DFT results

At the DFT-HSE06 level, Cu2SiTe3 (space group Pnnm, orthorhombic) shows an E_f of -0.2 eV per atom.
At the DFT-PBEsol level, half-Heusler MgPtSn shows an E_f of -0.7 eV per atom.
According to r2SCAN+rVV10, ScIr2Ga (space group Fm-3m, cubic) has an E_f of -0.9 eV per atom.
According to rev-vdW-DF2, IrBe2 (space group I4/mmm, tetragonal) has an E_f of -0.5 eV per atom.
According to DFT-r2SCAN, Ca4AgO5 (space group I4/m, tetragonal) has an E_f of -2.6 eV per atom.
At the r2SCAN+U level, Th2Ti2O7 (space group Fd-3m, cubic) shows an E_f of -3.6 eV per atom.
At the r2SCAN+rVV10 level, ordered GeTe0.75Se0.25 (space group P2/c, monoclinic) shows an E_f of -0.1 eV per atom.
According to DFT-r2SCAN, Tb8P2Se7 (space group P-31m) has an E_f of -2.1 eV per atom.
At the r2SCAN+rVV10 level, LaTe2S (space group I4_1/amd, tetragonal) shows an E_f of -1.5 eV per atom.
According to DFT-HSE06, Mg2GaAl3C4 (space group P-3m1) has an E_f of 0.0 eV per atom.
At the DFT-HSE06 level, Ga2Se3 (space group C2/m, monoclinic) shows an E_f of -0.7 eV per atom. As measured, Ga2Se3 (cubic, F-43m) has a formation enthalpy of -408.8 kJ/mol (298 K).
According to DFT-r2SCAN, Tb2BeGe2 (space group P4/mbm) has an E_f of -0.6 eV per atom.
At the r2SCAN+rVV10 level, GeClF2 (space group I4/mcm, tetragonal) shows an E_f of -1.8 eV per atom.
According to DFT-r2SCAN, LuYCo4 (space group P-3m1, trigonal) (nonmagnetic calculation) has an E_f of 0.0 eV per atom.
At the DFT-r2SCAN level, CsCuTe2SeS (space group P2_12_12_1, orthorhombic) shows an E_f of -0.5 eV per atom.
At the DFT-r2SCAN level, La4NdO3 (space group P63/mmc) shows an E_f of -2.2 eV per atom.
At the r2SCAN+rVV10 level, ordered TaNb2Ga0.5Al1.5 (space group P2_1, monoclinic) shows an E_f of -0.3 eV per atom.
According to r2SCAN+rVV10, ordered BeGe0.5Si0.5N2 (space group I-4, tetragonal) has an E_f of -1.1 eV per atom.
At the r2SCAN+rVV10 level, Na2Ca2N (space group R-3m, rhombohedral) shows an E_f of -0.5 eV per atom.
According to r2SCAN+rVV10, VSbO5 (space group C2/c, monoclinic) has an E_f of -2.0 eV per atom.
According to DFT-r2SCAN, Si3P4 (space group P2_1/m, monoclinic) has an E_f of -0.1 eV per atom.
At the DFT-r2SCAN level, LiAlGeSi6As2 (space group P3m1, trigonal) shows an E_f of -0.2 eV per atom.
According to r2SCAN+rVV10, YThAs2 (space group I4_1/amd, tetragonal) has an E_f of -1.7 eV per atom.
According to DFT-r2SCAN, Na3Mg6Al(PO4)6 (space group R-3c) has an E_f of -2.7 eV per atom.